Cs₂Th₂S₅ (space group Cmce) by r2SCAN+rVV10 (remark: without LO-TO splitting) -> maximum zone-center phonon frequency (no LO-TO splitting) 328 cm^-1
Rb₂Cd(CO₃)₂ (space group R3̄m) by r2SCAN (remark: without LO-TO splitting) -> maximum zone-center phonon frequency (no LO-TO splitting) 1400 cm^-1